| compound | system | method | remark | electronic dielectric constant in the basal plane | high-frequency dielectric constant parallel to the c axis |
|---|---|---|---|---|---|
| magnesium- and hafnium-codoped wurtzite AlN, with 8.33% and 8.33% of cation sites occupied, respectively | (0001) thin film under +3% biaxial strain, one quasirandom Al40Mg4Hf4N48 supercell | DFT-r2SCAN | the same calculation in r2SCAN+rVV10 missed its lab check | 4.54 | 4.78 |